Simulation summary

When the band of the O-H stretch of hydrogen-bonded OH bonded to Hf and Si (one mode per cell) at the reacting site before the step O-HfCl3* + Me2NNH2 → O-HfCl2(NHNMe2)* + HCl (earlier: HfCl4 binds at O-H and loses Cl as HCl) on α-cristobalite SiO2(101) with a single-silanol density of 4.9 nm⁻² (A_cell = 1.6 nm²) is calculated with r2SCAN+rVV10 (remark: such values missed their lab check in r2SCAN+rVV10; rough for a hydrogen-bonded group), the anharmonic wavenumber estimated from a Morse potential is 3326 cm^-1.
When interstitial Ca diffusion in ZB InP (path: the lowest for long-range travel, charge +2) is calculated with r²SCAN, the activation energy for migration is 1.35 eV.
When CH2CNH adsorbed on Al/Ru-terminated RuAl(110) is calculated with RPBE//rev-vdW-DF2 (remark: the same calculation in rev-vdW-DF2 missed its lab check on binding energies), the harmonic-oscillator adsorption free energy at 10 Pa, 200 °C is -0.16 eV, the harmonic-oscillator adsorption free energy at 10 Pa, 300 °C is 0.12 eV and the harmonic-oscillator adsorption free energy at 10 Pa, 400 °C is 0.40 eV.
When an O atom (bonded to 1 In and 3 Zn; 3.23 Å from the defect) at an O vacancy with one H 4.0 Å away (charge -1; as H on metal; the missing O was bonded to 2 In and 2 Zn; the metals nearest to the vacant site are In at 1.3 Å, In at 1.7 Å, In at 2.8 Å, Zn at 3.8 Å and Ga at 3.8 Å) in amorphous In-Ga-Zn-O (In:Ga:Zn = 3:1:2) is calculated with HSE06 on r2SCAN geometries (remark: such values missed their lab check; a learned potential made the glass; metals trap two of the electrons, and in HSE06 such forms are almost never as stable as charge +1), the C_Q (e²qQ/h) of ¹⁷O is -2.70 MHz.
When the arsenic dangling bond backed by two gallium atoms in the vicinity of the interface of Al2O3 with arsenic-terminated GaAs(001) (0.7 Å into the GaAs from interface 1, the upper As-terminated (001) face of GaAs against Al2O3, total charge 0, reaction: among the atoms of As-H + H2O, a step that breaks As-H and O-H and forms As-As, Al-O and H-H) is calculated with r2SCAN+rVV10 (remark: one path at one site in one model; a more direct path may be much lower; not checked against measurements), the ΔETS relative to a lone neutral passivated DB and H2O gas is -0.32 eV.
We ran r²SCAN on a Zn atom (bonded to 4 O at 1.92 to 2.05 Å) in amorphous Ga-Zn oxide (Ga:Zn = 2:1) (defect-free, quenched sample 8) (remark: such values missed their lab check; a learned potential made the glass) and found that its ⁶⁷Zn NMR quadrupolar coupling parameter C_Q is 24.1 MHz and its quadrupole asymmetry parameter η is 0.35.
When the reaction Al-O + NH3 → Al-NH2 + H-O of one molecule with one Al-O bond in amorphous Al3O3N (mean over 3 typical bonds) is calculated with PBE0-D3(BJ) on r2SCAN+rVV10 geometries (remark: barely checked against measurements; a learned potential made the glass; probably about 0.2 eV too low, to judge by coupled cluster on molecules; the search is unsure in glasses with a metal; at some sites the attacked bond doesn't fully break; at some sites it includes a lasting rearrangement of the glass; at some sites a higher saddle may lie on the way), the ETS (vs. free gas + empty glass) is 2.96 eV.
When the transition state of the gas-phase protolysis TaH3Cp2 + PH3 → TaH2(PH2)Cp2 + H2 (singlet pathway) is calculated with ωB97X-D3(BJ), the forming H-H bond distance is 0.91 Å and the forming-bond H-H bond order (Mayer) is 0.42.
We ran transition-state theory on r2SCAN+rVV10 on a single Fe adatom at a close-packed step on vicinal W(110) (remark: this method missed its lab check on barriers; the slab's magnetism may be an artefact; the prefactor is assumed, and may be tenfold off) and found that its rate constant k(25 °C) per path for descent of the step by the exchange mechanism is 4.5e-16 s⁻¹, its rate constant k(100 °C) per path for descent of the step by the exchange mechanism is 1.5e-10 s⁻¹, its rate constant k(250 °C) per path for descent of the step by the exchange mechanism is 0.00031 s⁻¹ and its rate constant k(400 °C) per path for descent of the step by the exchange mechanism is 0.97 s⁻¹.
We ran DD-PBE0 on HSE06 geometries on Ag replacing Hf (Ag_Hf) in HfO4Zr (space group Pc, #7) (polar orthorhombic phase, Hf and Zr in alternate (001) planes, charge -2, spin 1/2, about C1 symmetry, nucleus: Hf with 7 O at 2.05 to 2.26 Å, 3.7 Å from the atom with the most spin) and found that its Voronoi spin population of the atom is 0.002 electrons.
We ran r²SCAN on the recoil ejection of O from the surface of rearranged form of fluorinated β-Ga2O3(010), with terminal F and bridging F (kick along the outward normal to the O atom, which has 3 O-Ga bonds to the surface and lies 1.75 Å below the highest atom, 1.37 nm² cell at 0 K) and found that its pre-kick mean O-Ga bond length to the surface is 1.89 Å, its QTAIM charge of the kicked O atom prior to the kick is -1.27 e and its mean Bader charge on the bonded Ga neighbors before the kick is 2.00 e.
We ran DD-r2SCAN on Re replacing Ti (Re_Ti) in tetragonal O3SrTi (net spin moment: 2 μB for charge +1, 3 μB for charge 0) (remark: depends on the cell's size; may include a distortion of the host itself; such values missed their lab check) and found that its Franck–Condon shift dFC in charge state +1, from the geometry of charge state 0 is 0.92 eV, its electron–phonon coupling strength (Huang–Rhys factor) in charge state +1, from the geometry of charge state 0 is 17, its 1D effective phonon energy ħΩ, charge +1, +1/0 CCD is 45 meV, its Franck–Condon shift dFC in charge state 0, from the geometry of charge state +1 is 0.88 eV, its electron–phonon coupling strength (Huang–Rhys factor) in charge state 0, from the geometry of charge state +1 is 16 and its 1D effective phonon energy ħΩ, charge 0, +1/0 CCD is 45 meV.
When the aqueous cleavage of the Si-H bond of Si-H at a corner of a ten-atom cage cut from silicon and capped with H, as on a (111) face (a cluster model of silicon) by water (helped by NH3) (extra explicit waters: 3, etchant: 1 M, mechanism: associative) is calculated with r2SCAN-D4/SMD//B3LYP-D4 (remark: this method missed its lab check), the activation free energy at 25 °C (largest rise from the reactants or any earlier minimum) is 104.7 kJ mol⁻¹ and the log₁₀(k_TST/s⁻¹) per bond (25 °C, [etchant] = 1 M) is -5.5.
We ran G0W0@ωB97X-D3(BJ)//ωB97X-D3(BJ) on gaseous In(OAc) (name: (acetato)indium) (remark: not checked against measurements) and found that its electron binding energy of occupied level 14, numbered downward from the highest with degenerate levels taken together is 32.8 eV.
We ran r2SCAN ΔSCF on r2SCAN+rVV10 geometries on a surface Co atom (bonded to H and 9 Co; level with the adsorbate-free surface's top heavy atom; one of 2 alike) beside the adsorbed product of the step B2H6 → H* + B2H5* (B2H6 dissociates at its B-H bond) on bare Co(0001) (coverage 1.19 per nm²) (remark: its lab check passed, but had no case like this; its calibration, in a metal, may not carry over; the product may have lower forms; about the mean of a spin-split line) and found that its Co 2p3/2 BE (vs. EF, one-point calibration to experiment) is 778.37 eV.
We ran r2SCAN+rVV10 on rev-vdW-DF2 geometries on an ordered monolayer of the thiol C12H26S (R-SH → RS* + ½ H2, R = dodecyl) on bare Al(111) surface (packing density 3.63 molecules/nm², 1 per supercell) (remark: not checked against measurements; a thicker slab binds a little more weakly) and found that its energy change per molecule on reaction of the gas with the uncoated surface (negative if energy is released) is -2.11 eV.
When a fluorinated hexagonal La2O3(0001) model with F, restructured, at a HF coverage of 6.7 per nm² (A = 1.20 nm² per surface cell) is calculated with r2SCAN+rVV10 (remark: a rebuilt layer, which a real surface needn't reach), the number of back bonds broken in the simulation cell is 18.
We ran r²SCAN on a Zn atom (bonded to 5 O; 3.75 Å from the defect) at interstitial H (charge -1; as a hydroxyl; nearest metals Zn at 2.2 Å, Zn at 2.5 Å, Zn at 2.6 Å, In at 2.8 Å and In at 2.9 Å) in amorphous oxide of In and Zn in the atomic ratio 1:2 (remark: not checked against measurements; a learned potential made the glass; it may ionize in a larger cell; metals trap two of the electrons, and in HSE06 such forms are almost never as stable as charge +1; without the cell's charged background, about 0.2 eV higher per unit of positive charge; with the core hole its sign may differ) and found that its Zn 1s binding energy shift without final-state effects, relative to the Zn average in the defect-free film is -0.02 eV and its Zn 1s BE shift (initial state only, same atom, defective minus pristine) is 0.03 eV.
We ran PBEsol on a freestanding (110) thin film (t = 0.73 nm) of Ni (space group Fm-3m, #225) (at 300 K, for charge transport in the [001] direction in a slab of 6 atomic planes) (remark: not checked against measurements) and found that its ballistic conductance normalised to width is 13.4 G₀/nm, its ballistic conductance normalised to cross-sectional area is 1.41 ×10¹⁵ S/m², its bulk-normalized ballistic conductance per area is 0.727, its electrical conductivity normalized to the bulk value for the same constant relaxation time is 0.679 and its majority-spin ballistic conductance fraction G_maj/(G_maj + G_min) is 34 %.
When a Ga atom (bonded to 4 O; 3.82 Å from the defect) at an O vacancy holding one H (charge -1; as H on metal; the missing O was bonded to 1 Ga and 2 Zn; nearest metals Zn at 1.6 Å, Ga at 1.6 Å, Zn at 2.6 Å, Zn at 2.7 Å and Zn at 3.4 Å) in amorphous In-Ga-Zn-O (In:Ga:Zn = 2:1:1) is calculated with r²SCAN (remark: not checked against measurements; a learned potential made the glass; it may ionize in a larger cell; metals trap two of the electrons, and in HSE06 such forms are almost never as stable as charge +1; without the cell's charged background, about 0.2 eV higher per unit of positive charge; with the core hole its sign may differ), the Ga 1s binding energy shift without final-state effects, relative to the Ga average in the defect-free film is -0.27 eV and the Ga 1s BE shift (initial state only, same atom, defective minus pristine) is -0.11 eV.
We ran HSE06 on r2SCAN geometries on a Zn atom (neighbours O at 1.89, 1.97, 2.01 and 2.02 Å; nearest metal Zn at 2.80 Å; 3.1 Å from the defect) at interstitial H (charge +1; as a hydroxyl; nearest metals Ga at 2.4 Å, Zn at 2.4 Å, Zn at 2.5 Å, Zn at 2.9 Å and Zn at 3.0 Å) in amorphous oxide of Ga and Zn in the atomic ratio 1:2 (remark: such values missed their lab check; a learned potential made the glass; includes a lasting rearrangement of the glass) and found that its ⁶⁷Zn NMR quadrupolar coupling parameter C_Q is -22.5 MHz and its quadrupole asymmetry parameter η is 0.82.
When cleavage fracture along a (100) sheet of F_i defects in Mo (space group Im-3m, #229) (1 F per 4 primitive in-plane unit cells (planar density 2.52 × 10¹⁴ cm⁻²), electrically neutral cell, fracture plane between layers initially 1.58 Å apart) is calculated with RPBE on rescaled r2SCAN geometries (remark: not checked against measurements; may be of another magnetic state), the change in relaxed work of separation per F atom (bulk-to-surface segregation energy, negative if embrittling) is -6.07 eV, the relative change in relaxed W_sep vs. the pure crystal is -40.5 % and the relaxed work of separation W_sep (both surfaces combined) is 3.54 J/m².
We ran r2SCAN+rVV10//rev-vdW-DF2 on Rh(CH2CHCH2)3(ads) → Rh(CH2CHCH2)2(CH2CHCH)(ads) + H(ads) on Rh(211) at a NH precoverage of 7.9 nm⁻² (lateral cell area: 1.78 nm²) (remark: the same calculation in rev-vdW-DF2 missed its lab check on clean surfaces' barriers; the layer rearranges into a higher form than its reference, and a lower one may exist; the barrier may be too low, as DFT didn't follow the whole path; the slab's lower magnetic state isn't used) and found that its apparent activation barrier, referenced to the gas-phase reactant is -1.18 eV.
When gaseous Ti(NH2)3(NMe2) (name: triamido(dimethylamido)titanium) is calculated with G0W0@ωB97X-D3(BJ)//ωB97X-D3(BJ) (remark: not checked against measurements), the electron binding energy of occupied level 7, numbered downward from the highest with degenerate levels taken together is 13.8 eV, the electron binding energy of occupied level 8, numbered downward from the highest with degenerate levels taken together is 15.0 eV, the electron binding energy of occupied level 9, numbered downward from the highest with degenerate levels taken together is 15.3 eV, the electron binding energy of occupied level 10, numbered downward from the highest with degenerate levels taken together is 15.6 eV, the electron binding energy of occupied level 11, numbered downward from the highest with degenerate levels taken together is 19.7 eV and the electron binding energy of occupied level 12, numbered downward from the highest with degenerate levels taken together is 22.7 eV.